single Rh adatom at a B-type step on Rh(111) with In in every other edge site / GGA-PBEsol (remark: the same calculation in r2SCAN+rVV10 missed its lab check on barriers; the adatom is metastable, as it's lower once it enters or rearranges the surface; the added element's arrangement is assumed) / EES (exchange), descent saddle relative to terrace saddle: 0.058 eV